Simulation summary

PBEsol ΔSCF on r2SCAN+rVV10 geometries gives a surface Al atom (bonded to 5 O, and to Cl of the adsorbate; 0.3 Å below the adsorbate-free surface's top heavy atom) beside intact adsorbed HfCl4 on pristine (11̄02) facet of α-phase Al₂O₃ (coverage 0.82 per nm²) (remark: its lab check passed, but had no case like this) a core-level Al 2p3/2 binding-energy shift (relative to the substrate's own line) of 0.42 eV.
r2SCAN ΔSCF on r2SCAN+rVV10 geometries gives a surface Al atom (bonded to F and 3 N; 1.7 Å below the adsorbate-free surface's top heavy atom; one of 2 alike) beside intact adsorbed TiCl4 on AlN(0001) with 3/4 ML of F (1 ML = one per top-layer Al atom) (coverage 1.00 per nm²) (remark: its lab check passed, but had no case like this; the slab has an unscreened polarization field; the slab's own field lowers the top's lines by roughly 0.55 eV against the substrate's; a bond of the surface opens) a core-level Al 2p3/2 binding-energy shift (relative to the substrate's own line) of -0.30 eV and an initial-state part of the Al 2p3/2 shift (relative to the substrate's own line) of -0.68 eV.